CCSD(T)//PBE0-D3(BJ) predicts that the gas-phase reaction Se(NH2)2 → Se(NH2) + NH2 (remark: not checked against measurements) has a bond dissociation energy at 298 K (as an enthalpy) of 230.5 kJ/mol.